Computed values

Within ωB97X-D3(BJ), the entrance-channel complex of the gas-phase SnH3(CH3) + BH3 → SnH4 + BH2CH3 exchange reaction (multiplicity = 1) is found to have a length of the Sn–C bond that is cleaved in the reaction of 2.11 angstrom, a tin-carbon bond order from Mayer analysis for the bond that the reaction breaks of 1.09, a length of the B–H bond that is cleaved in the reaction of 1.30 angstrom, a boron-hydrogen bond order from Mayer analysis for the bond that the reaction breaks of 0.54, a d(Sn–H) for the bond formed by the reaction of 1.90 angstrom and a Sn-H Mayer bond order (bond formed by the reaction) of 0.39.